We ran HSE06 + spin-orbit coupling on In0.5Ga0.5Sb/In0.375Al0.625As0.5Sb0.5 on AlSb(001) and found that its Ec(In0.375Al0.625As0.5Sb0.5) - Ec(In0.5Ga0.5Sb) is 0.237 eV, its Ev(In0.5Ga0.5Sb) - Ev(In0.375Al0.625As0.5Sb0.5) is 0.550 eV, its calculated bandgap of In0.5Ga0.5Sb is 0.309 eV and its calculated bandgap of In0.375Al0.625As0.5Sb0.5 is 1.10 eV.
When the In0.9375Al0.0625As0.9375Sb0.0625–In0.375Al0.625As0.75Sb0.25 heterointerface, strained to GaSb (001) is calculated with HSE06 + spin-orbit coupling, the Ec(In0.375Al0.625As0.75Sb0.25) - Ec(In0.9375Al0.0625As0.9375Sb0.0625) is 0.735 eV, the Ev(In0.9375Al0.0625As0.9375Sb0.0625) - Ev(In0.375Al0.625As0.75Sb0.25) is -0.0206 eV, the calculated bandgap of In0.9375Al0.0625As0.9375Sb0.0625 is 0.298 eV and the calculated bandgap of In0.375Al0.625As0.75Sb0.25 is 1.01 eV.
We ran HSE06 + spin-orbit coupling on the aluminum arsenide–AlAs0.75P0.25 heterointerface, strained to GaAs (001) and found that its Ec(AlAs0.75P0.25) - Ec(AlAs) is -0.120 eV, its Ev(AlAs) - Ev(AlAs0.75P0.25) is 0.0892 eV, its calculated bandgap of AlAs is 1.97 eV and its calculated bandgap of AlAs0.75P0.25 is 1.94 eV.
When the gallium antimonide–Hg0.4375Mg0.5625Se heterointerface, strained to ZnTe (110) is calculated with HSE06 + spin-orbit coupling (remark: this method failed a lab check: barrier for electrons), the Ec(Hg0.4375Mg0.5625Se) - Ec(GaSb) is -0.666 eV.
When Si0.53125Ge0.46875/Si0.46875Ge0.40625Sn0.125 on Ge(001) is calculated with HSE06 + spin-orbit coupling, the Ec(Si0.46875Ge0.40625Sn0.125) - Ec(Si0.53125Ge0.46875) is 0.242 eV, the Ev(Si0.53125Ge0.46875) - Ev(Si0.46875Ge0.40625Sn0.125) is -0.0978 eV, the calculated bandgap of Si0.53125Ge0.46875 is 0.646 eV and the calculated bandgap of Si0.46875Ge0.40625Sn0.125 is 0.790 eV.
When Si0.40625Ge0.59375/Si0.75Ge0.25 on Si0.75Ge0.25(001) is calculated with HSE06 + spin-orbit coupling, the Ec(Si0.75Ge0.25) - Ec(Si0.40625Ge0.59375) is -0.167 eV, the Ev(Si0.40625Ge0.59375) - Ev(Si0.75Ge0.25) is 0.353 eV, the calculated bandgap of Si0.40625Ge0.59375 is 0.834 eV and the calculated bandgap of Si0.75Ge0.25 is 1.02 eV.
When the In0.625Al0.1875Ga0.1875As–indium phosphide heterointerface, strained to InP (110) is calculated with HSE06 + spin-orbit coupling, the Ec(InP) - Ec(In0.625Al0.1875Ga0.1875As) is 0.135 eV, the Ev(In0.625Al0.1875Ga0.1875As) - Ev(InP) is 0.384 eV, the calculated bandgap of In0.625Al0.1875Ga0.1875As is 0.865 eV and the calculated bandgap of InP is 1.38 eV.
We ran HSE06 + spin-orbit coupling on the gallium nitride–Al0.375Ga0.625N heterointerface, strained to GaN (10−10) and found that its Ec(Al0.375Ga0.625N) - Ec(GaN) is 0.364 eV, its calculated bandgap of GaN is 3.22 eV and its calculated bandgap of Al0.375Ga0.625N is 3.82 eV.
We ran HSE06 + spin-orbit coupling on the AlAs0.9375Sb0.0625–Al0.5Ga0.5As0.875Sb0.125 heterointerface, strained to InP (001) and found that its Ec(Al0.5Ga0.5As0.875Sb0.125) - Ec(AlAs0.9375Sb0.0625) is 0.0852 eV, its Ev(AlAs0.9375Sb0.0625) - Ev(Al0.5Ga0.5As0.875Sb0.125) is -0.320 eV, its calculated bandgap of AlAs0.9375Sb0.0625 is 1.56 eV and its calculated bandgap of Al0.5Ga0.5As0.875Sb0.125 is 1.32 eV.
We ran HSE06 + spin-orbit coupling on the In0.1875Ga0.8125As–Al0.8125Ga0.1875As0.8125P0.1875 heterointerface, strained to GaAs (001) and found that its Ec(Al0.8125Ga0.1875As0.8125P0.1875) - Ec(In0.1875Ga0.8125As) is 0.298 eV, its Ev(In0.1875Ga0.8125As) - Ev(Al0.8125Ga0.1875As0.8125P0.1875) is 0.614 eV, its calculated bandgap of In0.1875Ga0.8125As is 1.03 eV and its calculated bandgap of Al0.8125Ga0.1875As0.8125P0.1875 is 1.95 eV.
We ran HSE06 + spin-orbit coupling on the Ge0.9375Sn0.0625–MgS0.125Se0.875 heterointerface, strained to In0.3125Ga0.6875As (110) (remark: this method failed a lab check: barrier for electrons) and found that its Ec(MgS0.125Se0.875) - Ec(Ge0.9375Sn0.0625) is 0.740 eV.
When the MgS0.375Te0.625–Zn0.8125Cd0.1875Te heterointerface, strained to Zn0.9375Mg0.0625Te (110) is calculated with HSE06 + spin-orbit coupling, the Ec(Zn0.8125Cd0.1875Te) - Ec(MgS0.375Te0.625) is -0.0284 eV, the Ev(MgS0.375Te0.625) - Ev(Zn0.8125Cd0.1875Te) is -0.947 eV, the calculated bandgap of MgS0.375Te0.625 is 2.78 eV and the calculated bandgap of Zn0.8125Cd0.1875Te is 1.80 eV.
When In0.5625Al0.4375P/GaAs on GaAs(001) is calculated with HSE06 + spin-orbit coupling, the Ec(GaAs) - Ec(In0.5625Al0.4375P) is -0.217 eV, the Ev(In0.5625Al0.4375P) - Ev(GaAs) is -0.682 eV, the calculated bandgap of In0.5625Al0.4375P is 2.20 eV and the calculated bandgap of GaAs is 1.30 eV.
When the In0.25Ga0.75Sb–In0.0625Ga0.9375As0.25Sb0.75 heterointerface, strained to In0.125Al0.875Sb (001) is calculated with HSE06 + spin-orbit coupling, the Ec(In0.0625Ga0.9375As0.25Sb0.75) - Ec(In0.25Ga0.75Sb) is -0.205 eV, the Ev(In0.25Ga0.75Sb) - Ev(In0.0625Ga0.9375As0.25Sb0.75) is -0.0137 eV, the calculated bandgap of In0.25Ga0.75Sb is 0.323 eV and the calculated bandgap of In0.0625Ga0.9375As0.25Sb0.75 is 0.104 eV.
We ran HSE06 + spin-orbit coupling on the MgS0.0625Te0.9375–Cd0.625Mg0.375S0.1875Te0.8125 heterointerface, strained to CdTe (001) and found that its Ec(Cd0.625Mg0.375S0.1875Te0.8125) - Ec(MgS0.0625Te0.9375) is -0.800 eV, its Ev(MgS0.0625Te0.9375) - Ev(Cd0.625Mg0.375S0.1875Te0.8125) is -0.380 eV, its calculated bandgap of MgS0.0625Te0.9375 is 2.81 eV and its calculated bandgap of Cd0.625Mg0.375S0.1875Te0.8125 is 1.63 eV.
We ran a dielectric-dependent hybrid + spin-orbit coupling on β-Al0.25Ga1.75O3/β-In0.25Ga1.75O3 on β-Al0.75In0.5Ga0.75O3(010) and found that its Ec(β-In0.25Ga1.75O3) - Ec(β-Al0.25Ga1.75O3) is -0.406 eV, its calculated bandgap of β-Al0.25Ga1.75O3 is 5.06 eV and its calculated bandgap of β-In0.25Ga1.75O3 is 4.74 eV.
When the β-Al0.25In0.5Ga1.25O3–β-In0.25Ga1.75O3 heterointerface, strained to β-In0.25Ga1.75O3 (001) is calculated with a dielectric-dependent hybrid + spin-orbit coupling, the Ec(β-In0.25Ga1.75O3) - Ec(β-Al0.25In0.5Ga1.25O3) is -0.0272 eV, the calculated bandgap of β-Al0.25In0.5Ga1.25O3 is 4.63 eV and the calculated bandgap of β-In0.25Ga1.75O3 is 4.74 eV.
When the In0.3125Al0.6875P–germanium heterointerface, strained to Ge (110) is calculated with HSE06 + spin-orbit coupling (remark: this method failed a lab check: barrier for electrons), the Ec(Ge) - Ec(In0.3125Al0.6875P) is -0.0319 eV.
We ran a dielectric-dependent hybrid + spin-orbit coupling on PbZr0.5Sn0.5O3/YLuO3 on KTaO3(001) (remark: this method failed a lab check: barrier for electrons) and found that its Ec(YLuO3) - Ec(PbZr0.5Sn0.5O3) is 3.29 eV.
We ran HSE06 + spin-orbit coupling on In0.9375Al0.0625As0.875Sb0.125/InAs0.75Sb0.25 on GaSb(001) and found that its Ec(InAs0.75Sb0.25) - Ec(In0.9375Al0.0625As0.875Sb0.125) is -0.0279 eV, its Ev(In0.9375Al0.0625As0.875Sb0.125) - Ev(InAs0.75Sb0.25) is -0.164 eV, its calculated bandgap of In0.9375Al0.0625As0.875Sb0.125 is 0.250 eV and its calculated bandgap of InAs0.75Sb0.25 is 0.0587 eV.
When the aluminum nitride–Al0.8125Ga0.1875N heterointerface, strained to Al0.1875Ga0.8125N (0001) is calculated with HSE06 + spin-orbit coupling, the Ec(Al0.8125Ga0.1875N) - Ec(AlN) is -0.359 eV, the calculated bandgap of AlN is 5.18 eV and the calculated bandgap of Al0.8125Ga0.1875N is 4.77 eV.
When ZnSe0.5Te0.5/ZnS0.6875Se0.3125 on GaAs(001) is calculated with HSE06 + spin-orbit coupling, the Ec(ZnS0.6875Se0.3125) - Ec(ZnSe0.5Te0.5) is -0.227 eV, the Ev(ZnSe0.5Te0.5) - Ev(ZnS0.6875Se0.3125) is 0.990 eV, the calculated bandgap of ZnSe0.5Te0.5 is 1.92 eV and the calculated bandgap of ZnS0.6875Se0.3125 is 2.68 eV.
We ran HSE06 + spin-orbit coupling on the Al0.1875Ga0.8125As–GaP0.6875Sb0.3125 heterointerface, strained to GaAs (001) and found that its Ec(GaP0.6875Sb0.3125) - Ec(Al0.1875Ga0.8125As) is 0.196 eV, its Ev(Al0.1875Ga0.8125As) - Ev(GaP0.6875Sb0.3125) is -0.274 eV, its calculated bandgap of Al0.1875Ga0.8125As is 1.53 eV and its calculated bandgap of GaP0.6875Sb0.3125 is 1.46 eV.
When the Zn0.1875Cd0.8125Se–Cd0.8125Mg0.1875S0.875Se0.125 heterointerface, strained to InP (001) is calculated with HSE06 + spin-orbit coupling, the Ec(Cd0.8125Mg0.1875S0.875Se0.125) - Ec(Zn0.1875Cd0.8125Se) is 0.220 eV, the Ev(Zn0.1875Cd0.8125Se) - Ev(Cd0.8125Mg0.1875S0.875Se0.125) is 0.638 eV, the calculated bandgap of Zn0.1875Cd0.8125Se is 1.46 eV and the calculated bandgap of Cd0.8125Mg0.1875S0.875Se0.125 is 2.32 eV.
We ran HSE06 + spin-orbit coupling on GaAs/In0.125Al0.4375Ga0.4375P on GaAs(001) and found that its Ec(In0.125Al0.4375Ga0.4375P) - Ec(GaAs) is -0.00983 eV, its Ev(GaAs) - Ev(In0.125Al0.4375Ga0.4375P) is 0.595 eV, its calculated bandgap of GaAs is 1.30 eV and its calculated bandgap of In0.125Al0.4375Ga0.4375P is 1.89 eV.
When the germanium–Si0.03125Ge0.96875 heterointerface, strained to Si0.03Ge0.97 (001) is calculated with HSE06 + spin-orbit coupling, the Ec(Si0.03125Ge0.96875) - Ec(Ge) is -0.00243 eV, the Ev(Ge) - Ev(Si0.03125Ge0.96875) is 0.0303 eV, the calculated bandgap of Ge is 0.715 eV and the calculated bandgap of Si0.03125Ge0.96875 is 0.742 eV.
We ran HSE06 + spin-orbit coupling on the Mg0.3125Zn0.6875O–zinc oxide heterointerface, strained to ZnO (10−10) and found that its Ec(ZnO) - Ec(Mg0.3125Zn0.6875O) is -0.402 eV, its calculated bandgap of Mg0.3125Zn0.6875O is 3.12 eV and its calculated bandgap of ZnO is 2.47 eV.
We ran HSE06 + spin-orbit coupling on the Al0.875Ga0.125As–Al0.125Ga0.875As heterointerface, strained to GaAs (001) and found that its Ec(Al0.125Ga0.875As) - Ec(Al0.875Ga0.125As) is -0.0883 eV, its Ev(Al0.875Ga0.125As) - Ev(Al0.125Ga0.875As) is -0.437 eV, its calculated bandgap of Al0.875Ga0.125As is 1.96 eV and its calculated bandgap of Al0.125Ga0.875As is 1.44 eV.
When In0.9375Al0.0625As0.9375Sb0.0625/In0.6875Al0.3125As0.1875Sb0.8125 on GaSb(001) is calculated with HSE06 + spin-orbit coupling, the Ec(In0.6875Al0.3125As0.1875Sb0.8125) - Ec(In0.9375Al0.0625As0.9375Sb0.0625) is 0.788 eV, the Ev(In0.9375Al0.0625As0.9375Sb0.0625) - Ev(In0.6875Al0.3125As0.1875Sb0.8125) is -0.499 eV, the calculated bandgap of In0.9375Al0.0625As0.9375Sb0.0625 is 0.298 eV and the calculated bandgap of In0.6875Al0.3125As0.1875Sb0.8125 is 0.587 eV.
When the Si0.3125Ge0.6875–germanium heterointerface, strained to Ge (001) is calculated with HSE06 + spin-orbit coupling, the Ec(Ge) - Ec(Si0.3125Ge0.6875) is 0.151 eV, the Ev(Si0.3125Ge0.6875) - Ev(Ge) is -0.189 eV, the calculated bandgap of Si0.3125Ge0.6875 is 0.753 eV and the calculated bandgap of Ge is 0.716 eV.
When Si0.6875Ge0.3125/Si0.40625Ge0.59375 on Si0.75Ge0.25(001) is calculated with HSE06 + spin-orbit coupling, the Ec(Si0.40625Ge0.59375) - Ec(Si0.6875Ge0.3125) is 0.115 eV, the Ev(Si0.6875Ge0.3125) - Ev(Si0.40625Ge0.59375) is -0.290 eV, the calculated bandgap of Si0.6875Ge0.3125 is 1.01 eV and the calculated bandgap of Si0.40625Ge0.59375 is 0.834 eV.
When the Al0.25Ga0.75P–Al0.0625Ga0.9375As0.25P0.75 heterointerface, strained to GaP (001) is calculated with HSE06 + spin-orbit coupling, the Ec(Al0.0625Ga0.9375As0.25P0.75) - Ec(Al0.25Ga0.75P) is 0.0935 eV, the Ev(Al0.25Ga0.75P) - Ev(Al0.0625Ga0.9375As0.25P0.75) is -0.327 eV, the calculated bandgap of Al0.25Ga0.75P is 2.23 eV and the calculated bandgap of Al0.0625Ga0.9375As0.25P0.75 is 1.99 eV.